DFT results

Tl3TiF6 (space group Immm); r2SCAN+U; mean spins with what they induce (Ti) 1 μB
TiFeP (space group Pnma); r²SCAN; mean spins with what they induce (Fe) 1.79 μB
CaFe<sub>2</sub>O(BO<sub>3</sub>)<sub>2</sub> (space group R32, #155); r2SCAN+U; mean spins with what they induce (Fe) 5 μB
CrPSe (space group P2<sub>1</sub>3, #198); r²SCAN; mean spins with what they induce (Cr) 3 μB